Computed values

Task: estimate the PBEsol result for YZr$_4$O$_9$ in #1 (pressurized to 2.5 GPa).
Answer: volume 12 Å³/atom

Task: estimate the PBEsol result for TiMo$_2$Sn in #40.
Answer: bulk modulus 198 GPa

Q: What does PBEsol give for AlNb$_2$W$_3$ in #123 (remark: without LO-TO splitting)?
A: The highest zone-center phonon frequency is 343 cm-1.

Q: What does HSE06 give for wurtzite-derived Mg$_2$PN$_3$?
A: The calculated smallest direct gap is 5.868 eV.

Q: What does HSEsol give for Al4AsS3 in I4/mmm (+3.6% uniaxial strain along [001], other dimensions held) (remark: without LO-TO splitting)?
A: The highest zone-center phonon frequency is 299 cm-1.

Q: What does r2SCAN give for BaAlGaSiSe$_6$ in #1?
A: The mean distance from Al to its 4 nearest neighbours is 2.393 Å.

Task: estimate the HISS+SOC result for PbGe$_5$Si$_2$ in #25 (remark: doubtful).
Answer: calculated band gap 0.7 eV

Task: estimate the B1WC result for AuSnAs in #5.
Answer: calculated band gap 0.5 eV